Computed values

Crystal; Theory; Distance to the nearest Zn atom (at its lowest site) [Å]; Height above the clean surface's outermost atom (at its lowest site) [Å]; Bader charge (at its lowest site) [e]; Magnitude of its Hirshfeld spin moment (at its lowest site) [μB]
Si monomer on Zn(0001); r2SCAN+rVV10; 2.43; 1.85; -0.19; 0.00